Computed values

According to transition-state theory on r2SCAN+rVV10, the etch step (*Si)2(*SiH)Si(NH2) + HF(g) + H2O(g) → (*Si)2SiF(NH2) + *SiH2 + H2O(g) (HF breaking the Si-Si dimer bond, with H2O as the proton's relay) on slab of Si(100)-(2×1) with one NH2 and one H bonded to every dimer, NH2 lining one side of the row and H the other (in-plane cell area of 1.18 nm²) (remark: this method missed its lab check on barriers) has a log10 of the elementary-step rate constant in s⁻¹ from the adsorbed state at T = 25 °C of -18.6, a log10 of the elementary-step rate constant in s⁻¹ from the adsorbed state at T = 250 °C of -5.4 and a log10 of the elementary-step rate constant in s⁻¹ from the adsorbed state at T = 600 °C of 1.7.
At the transition-state theory on HSE06-D3(BJ)//r2SCAN+rVV10 with a ωB97M-V cluster correction level, the etch step (*CH2)(*O)2SiF + HF(g) + HF(g) → (*CH2)(*O)SiF2 + *OH + HF(g) (HF breaking the Si-O back bond, with a second HF as the proton's relay; CH2 in place of one of the site's O neighbours) on α-cristobalite SiO2(101) with 4.9 single silanols per nm² (1.63 nm² cell) (remark: r2SCAN+rVV10 missed its lab check on barriers; a higher saddle may lie on the way) shows a log10 of the elementary-step rate constant in s⁻¹ from the adsorbed state at T = 25 °C of -18.5, a log10 of the elementary-step rate constant in s⁻¹ from the adsorbed state at T = 250 °C of -5.5 and a log10 of the elementary-step rate constant in s⁻¹ from the adsorbed state at T = 600 °C of 1.4.
According to transition-state theory on HSE06-D3(BJ)//r2SCAN+rVV10, the etch step (*Si)GeF3 + HF(g) + H2O(g) → *SiH + GeF4(g) + H2O(g) (HF breaking the last Ge-Si back bond, with H2O as the proton's relay; once the site has reacted with 2 HF) on H-terminated Si0.5Ge0.5(100)-(2×1) surface with one H per dimer atom (initial bond lengths at one Ge site: Ge–F 1.72, 1.74, 1.74 Å, Ge–Si 2.39 Å, cell area 1.22 nm²) (remark: r2SCAN+rVV10 missed its lab check on barriers; one random arrangement of the alloy) has a log10 k_ads→TS (s⁻¹) at 25 °C, adsorbed state as reactant of -24.3, a log10 k_ads→TS (s⁻¹) at 250 °C, adsorbed state as reactant of -9.1 and a log10 k_ads→TS (s⁻¹) at 600 °C, adsorbed state as reactant of -0.9.